Simulation summary

## amorphous Al<sub>2</sub>O<sub>3</sub> with 7.2 F atoms/nm², surface Al atom (bonded to F and 4 O, and to Br of the adsorbate; 1.8 Å below the adsorbate-free surface's top heavy atom) beside intact adsorbed HBr, coverage 0.90 per nm²
PBEsol ΔSCF on r2SCAN+rVV10 geometries results
remark: its lab check passed, but had no case like this; one small patch, and a learned potential made the glass; the surface is metastable, as it has a lower form; its calibration, in a metal, may not carry over; a bond of the surface opens
Al 2p3/2 binding energy (referenced to the vacuum level of the adsorbate-free surface, calibrated to one measured line): 81.51 eV